First-principles data

We ran r2SCAN+rVV10 on KCuCl4 (P21/c, No. 14) and found that its electron effective mass for density of states calculations is 8.9 m0, its effective density of states in the conduction band at 300 K is 6.6e+20 per cm³, its splitting between the lowest and second-lowest conduction bands is 0.00 eV, its effective mass (holes) is 8.4 m0, its valence-band density-of-states effective mass is 16 m0 and its effective density of states at the valence band edge at 300 K is 1.6e+21 per cm³.
We ran r²SCAN on CaAs2P (P-1) and found that its P–P nearest-neighbor distance is 2.24 Å, its shortest As–P bond length is 2.31 Å and its shortest Ca–As bond length is 2.99 Å.
When cubic HfP2O7 (Pa-3, No. 205) is calculated with r²SCAN, the energy spacing of the two uppermost valence bands is 0.00 eV.
When AgCuF3 (P4/mbm, No. 127) is calculated with r²SCAN, the shortest Cu–F bond length is 2.00 Å and the shortest Ag–F bond length is 2.50 Å.